First-principles data

an O vacancy holding one H in amorphous In-Sn-Zn oxide (In:Sn:Zn = 4:1:1), mean over sites by HSE06 (relaxed in HSE06) (remark: a learned potential made the glass; not checked against measurements; leaves out levels buried in the valence band, so may be too shallow; some of its traps are shallow in r2SCAN, and may ionise in a larger cell) -> filled Kohn-Sham defect level relative to the conduction band minimum (charge -1) -0.71 eV